We ran r2SCAN meta-GGA on monoclinic Au7Zn3 in C2/m and found that its ε2 at 0.5 eV excluding the intraband (Drude) term is 98, its ε2 at 0.75 eV excluding the intraband (Drude) term is 46, its ε2 at 1 eV excluding the intraband (Drude) term is 24, its ε2 at 1.25 eV excluding the intraband (Drude) term is 13, its ε2 at 1.5 eV excluding the intraband (Drude) term is 8.1 and its ε2 at 2 eV excluding the intraband (Drude) term is 7.1.

When orthorhombic CaZr2TeO8 in Cmmm is calculated with r2SCAN meta-GGA, the electron effective mass mn* (density of states) is 1.4 m₀, the electron effective density of states (Nc) at 300 K is 4.2e+19 cm⁻³, the splitting between the lowest and second-lowest conduction bands is 1.69 eV, the effective mass (holes) is 2.4 m₀, the m*_DOS,h is 2.3 m₀ and the effective valence band density of states (300 K) is 9e+19 cm⁻³.

When hexagonal YZrRu in P-62m is calculated with r2SCAN meta-GGA, the formation energy per atom is -0.34 eV atom⁻¹.

We ran r2SCAN meta-GGA on rhombohedral Zn3FeCr8S16 in R3m and found that its onset of opposite-spin states below the top of the valence band is 0.64 eV and its spin splitting between the conduction band edges is 0.03 eV.

When monoclinic K3NaPa2Te6 in C2/m is calculated with r2SCAN+rVV10 shifted to the HSE06 gap, the refractive index extrapolated to infinite wavelength is 2.26, the electronic part of the relative permittivity (εel) is 5.13, the index of refraction at 589 nm is 2.39, the Δn(λ → ∞) is 0.120, the birefringence value (Δn) at λ = 589 nm is 0.160 and the E_onset (direct absorption, α = 1/μm) is 2.54 eV.

When monoclinic Ba2SrSn2Sb4 in C2/m is calculated with r2SCAN+rVV10, the incompressibility is 30 GPa.

When tetragonal VNi4Cu3 in I4/mmm is calculated with r2SCAN meta-GGA, the ε2 at 3 eV excluding the intraband (Drude) term is 14 and the ε2 at 5 eV excluding the intraband (Drude) term is 6.1.

When tetragonal BaTcO4 in I4_1/a is calculated with HSE06 hybrid DFT, the theoretical smallest direct gap is 1.86 eV.

We ran r2SCAN meta-GGA on orthorhombic Y4PtS2 in Cmcm and found that its total spin mag. moment incl. SO coupling is 0.46 μB per formula unit.

When cubic RbBH4 in F-43m is calculated with r2SCAN meta-GGA, the minimum B–H interatomic distance is 1.22 Å and the minimum Rb–H interatomic distance is 2.93 Å.

When Ni9ZnAs2 in I4/mmm is calculated with r2SCAN meta-GGA, the unscreened plasma frequency is 2.63 eV, the root mean square (RMS) electron velocity on the Fermi surface is 2.28 ×10⁵ m/s, the ρ·λ is 19.1 ×10⁻¹⁶ Ω m², the minimum unscreened plasma frequency is 2.07 eV, the maximum Drude plasma frequency is 2.87 eV and the resistivity–mean free path product along the best axis is 15.6 ×10⁻¹⁶ Ω m².

We ran r2SCAN+U on rhombohedral NiPdF6 in R-3 and found that its incompressibility is 50 GPa.

When tetragonal PdPtZn in I4mm is calculated with r2SCAN meta-GGA, the unscreened Drude plasma energy is 7.08 eV, the minimum unscreened ħω_p over polarizations is 6.54 eV, the −ε1/ε2 at 633 nm is 0.48, the solar absorptance at zero transmittance is 32 %, the visible light transmission (VLT) through a 10 nm film is 29 % and the hyperbolic bandwidth is 0.00 eV.

We ran r2SCAN+rVV10 on triclinic La6RuBr10 in P-1 and found that its 5d orbital population per La atom (occupied states) is 1.8, its centre of gravity of the occupied La 5d states with respect to the top of the valence band is -3.11 eV, its 4f orbital population per La atom (occupied states) is 0.2, its centre of gravity of the occupied La 4f states with respect to the top of the valence band is -2.86 eV, its 4d orbital population per Ru atom (occupied states) is 7.1 and its centre of gravity of the occupied Ru 4d states with respect to the top of the valence band is -2.16 eV.

We ran r2SCAN meta-GGA on Sc2ZrRu5Si2 in P4/mbm and found that its Bader partial charge averaged over Sc sites is 1.64 e, its Bader partial charge averaged over Zr sites is 1.50 e, its Bader partial charge averaged over Ru sites is -1.24 e and its Bader partial charge averaged over Si sites is 0.71 e.

When monoclinic Cd2As3At in C2/c is calculated with r2SCAN+rVV10, the principal EFG component Vzz at the Cd site is -13.3 ×10²¹ V/m², the EFG asymmetry parameter η at the Cd site is 0.70, the principal EFG component Vzz at the At site is -46.6 ×10²¹ V/m² and the EFG asymmetry parameter η at the At site is 0.17.

When the 99Ru Mössbauer spectrum of Sr2CmRuO6 in P21/c is calculated with r2SCAN meta-GGA, the Ru isomer shift δ (vs. Ru metal) is 0.01 mm/s, the ruthenium nuclear quadrupole coupling e²Qq is 0.05 mm/s, the principal EFG component Vzz at the Ru site is 0.65 ×10²¹ V/m² and the EFG asymmetry parameter η at the Ru site is 0.42.

When monoclinic Rb3Sr2PaO6 in C2/m is calculated with r2SCAN meta-GGA, the formation energy per atom is -2.79 eV atom⁻¹.

We ran r2SCAN meta-GGA on rhombohedral BaIr6In12 in R-3m and found that its small-sphere absorption in water over the 400–700 nm range is 18 μm²/μm³ and its small-sphere absorption in water over the 700–1350 nm range is 6.7 μm²/μm³.

We ran r2SCAN meta-GGA on monoclinic K2PdF4 in C2/m and found that its electron effective mass mn* (density of states) is 14 m₀, its electron effective density of states (Nc) at 300 K is 1.3e+21 cm⁻³, its splitting between the lowest and second-lowest conduction bands is 2.71 eV, its effective mass (holes) is 37 m₀, its m*_DOS,h is 29 m₀ and its effective valence band density of states (300 K) is 3.9e+21 cm⁻³.

We ran r2SCAN meta-GGA on orthorhombic Sc2Fe3Ga4 in Fmmm and found that its DOS(EF) is 0.53 per eV per atom.

We ran r2SCAN meta-GGA on triclinic NbVPd in P-1 and found that its modulus of the vanadium nuclear quadrupole coupling e²Qq/h is 2.47 MHz, its highest NQR transition frequency for V is 0.520 MHz, its principal EFG component Vzz at the Pd site is -3.09 ×10²¹ V/m², its EFG asymmetry parameter η at the Pd site is 0.87, its modulus of the palladium nuclear quadrupole coupling e²Qq/h is 49.3 MHz and its highest NQR transition frequency for Pd is 13.3 MHz.

We ran r2SCAN meta-GGA on hexagonal MgHfB4 in P6/mmm and found that its unscreened plasma frequency is 4.93 eV, its root mean square (RMS) electron velocity on the Fermi surface is 9.12 ×10⁵ m/s, its ρ·λ is 18.7 ×10⁻¹⁶ Ω m², its minimum unscreened plasma frequency is 4.65 eV, its maximum Drude plasma frequency is 5.46 eV and its resistivity–mean free path product along the best axis is 15.2 ×10⁻¹⁶ Ω m².

We ran r2SCAN+rVV10 on Ca2PI in R-3m and found that its elastic modulus c11 is 81.0 GPa, its elastic modulus c12 is 21.6 GPa, its elastic modulus c13 is 20.5 GPa, its elastic modulus c33 is 60.7 GPa, its elastic modulus c44 is 22.4 GPa and its elastic modulus c14 is 3.8 GPa.